According to PBE, a substitutional carbon impurity at the nitrogen site (C_N) (site 4 of 4) in Mg₂SnGeN₄ in Pc (6.25% C substitution) has a lattice parameter a of 5.412 Å, a unit-cell edge length b of 6.850 Å, a unit-cell edge length c of 5.742 Å, an average distance from the impurity site to the 4 nearest atoms of 2.153 Å and a ΔV/V (per-atom volumes) of 1.000 %.
According to PBE, the (112̄0) surface of InGaAsSb in R3m (film thickness 8.8 Å) has an electron affinity of 4.01 eV.